Task: estimate the GGA-PBE result for the point defect I_S (next to 3 Mo) in W3MoS2Se6 (space group P3m1, #156) (on 1 of 6 sublattice sites) (remark: doubtful).
Answer: net spin moment of the cell 0.313 μB and largest spin moment on one atom 0.071 μB

Task: estimate the GGA-PBE result for a neutral Y-on-Ta antisite in M'-YTaO4 (space group P2/c) (24-atom cell).
Answer: net spin moment of the cell 2 μB and largest spin moment on one atom 0.597 μB

Q: What does vdW-DF give for the point defect Al_Sn in ZnSnO3 (zinc tin trioxide) (space group P-1, #2) (on 1 of 6 sublattice sites)?
A: The net spin moment of the cell is 1 μB and the largest spin moment on one atom is 0.351 μB.

Task: estimate the PW91 result for the neutral point defect V_As (site 4 of 5) in Al6PAs5 (space group P3m1, #156) (supercell size: 48 atoms) (remark: doubtful: the moment doesn't fit the electron count, so bands are partly filled on this k-mesh).
Answer: net spin moment of the cell 0.778 μB and largest spin moment on one atom 0.189 μB

Task: estimate the GGA-PBE result for a neutral Ge vacancy (6-fold site) in SnGe2N4 (space group Imma) (28-atom cell) (remark: doubtful: the moment doesn't fit the electron count, so bands are partly filled on this k-mesh).
Answer: net spin moment of the cell 0.534 μB and largest spin moment on one atom 0.111 μB

Q: What does rev-vdW-DF2 give for the point defect C_N (site 4 of 4) in InB5N6 (space group Cm, #8) (C doping level: 5.56%)?
A: The net spin moment of the cell is 1 μB and the largest spin moment on one atom is 0.299 μB.

Q: What does GGA-PBE give for the point defect Si_B in CdB2ZrO6 (space group R-3, #148) (on 1 of 8 sublattice sites)?
A: The net spin moment of the cell is 1 μB and the largest spin moment on one atom is 0.228 μB.

Task: estimate the PBE+D3(BJ) result for a neutral S vacancy (next to 3 Ce) in CeZrO2S2 (space group R3m) (24-atom cell).
Answer: net spin moment of the cell 2 μB and largest spin moment on one atom 0.530 μB